First-principles data

When Ti₂Nb₆Sn in C2/m, monoclinic is calculated with DFT (r2SCAN), the 3d-projected electron count per Ti site in the occupied bands is 2.8, the mean energy of the filled titanium 3d states measured from the Fermi level is -1.28 eV, the 4d-projected electron count per Nb site in the occupied bands is 4.3, the mean energy of the filled niobium 4d states measured from the Fermi level is -1.71 eV, the 5s-projected electron count per Sn site in the occupied bands is 1.3 and the mean energy of the filled tin 5s states measured from the Fermi level is -8.34 eV.

We ran DFT (r2SCAN) on Y₄RuRh₂ in I4/mmm, tetragonal and found that its σ_abs/V for a small spherical nanoparticle in water at λ = 400–700 nm is 19 μm²/μm³ and its σ_abs/V for a small spherical nanoparticle in water at λ = 700–1350 nm is 6.3 μm²/μm³.

We ran r2SCAN+rVV10 on Ba₃In₂Sb₄ in Pnnm, orthorhombic and found that its theoretical spin-orbit-corrected direct band-gap energy is 0.09 eV.

We ran DFT (r2SCAN) on Ni₃Pd₇ in C2/m, monoclinic and found that its minimum nickel–palladium bond distance d_min is 2.58 angstrom.